First-principles data

Formula, Symmetry, System, Functional, Result
Al3FeSc4, P4/mmm, +0.8% (001) biaxial strain, DFT (r2SCAN), lattice parameter a 3.264 Å; unit-cell edge length c 13.73 Å; mass density 3.594 g/cm^3; ⟨d_NN⟩ 2.852 Å; minimum first-shell coordination distance d_min of Al 2.918 Å; maximum first-shell Al–neighbour separation r_max 3.630 Å
YBa5C6, C2/m, under 2 GPa pressure, DFT (PBEsol), lattice parameter a 6.681 Å; cell parameter along the b axis 11.90 Å; unit-cell edge length c 6.910 Å; mass density 5.494 g/cm^3; ⟨d_NN⟩ 2.558 Å; minimum first-shell coordination distance d_min of Ba 2.731 Å